Calculated properties

Q: What does DFT-PBEsol give for InAlP$_2$(010) surface (Pmc2$_1$) (13.8 Å thick)?
A: The theoretical minimum direct band gap is 1.679 eV.
Measurements on Al0.5In0.5P (alloy, F-43m) find a smallest direct gap of 2.61 eV (film, 6e+17 carriers per cm³, p-type cladding layer in laser structure, photoreflectance).

Task: estimate the HSE06@PBE result for K$_2$HgO$_2$(110) surface (I4/mmm) (8.3 Å thick).
Answer: theoretical minimum direct band gap 3.798 eV